Compound	Symmetry	System	Theory	Distance from the Li atom to its nearest neighbour, As (charge 0) [Å]	Displacement of the Li atom from the lattice site (charge 0) [Å]	Distance from the Li atom to its nearest neighbour, As (charge -1) [Å]	Displacement of the Li atom from the lattice site (charge -1) [Å]	Distance from the Li atom to its nearest neighbour, As (charge -2) [Å]	Displacement of the Li atom from the lattice site (charge -2) [Å]
CuAu-ordered Ga$_{0.5}$Al$_{0.5}$As	No. 115	Li$_\text{Al}$ defect, an ordered alloy	DD-RSH-CAM	2.38	0.02	2.41	0.00	2.41	0.02